Within r2SCAN, the V_P-H complex near the interface of Al2O3 on In-terminated InP(001) (2.0 Å inside InP from interface 1, the cation-terminated top InP (001) surface capped by Al2O3) (remark: one site in one model; shallow levels aren't counted; the passivant doesn't stay bonded at the defect; includes a wider rearrangement of the stack; its depth differs with its charge) is found to have a stable charge state at the VBM of InP of 2 e and a lowest-energy charge state with the Fermi level at the InP CBM of 0.00 e.